First-principles data

Within LDA, the (010) surface of Sc2Se3 [P21/m] (9.5 Å film) is found to have an electron affinity of 4.66 eV.

Pb₅S₃Te₂ (010) [R3̄m] (4.3 Å slab) was studied in SOGGA, where its electron affinity equals 3.22 eV.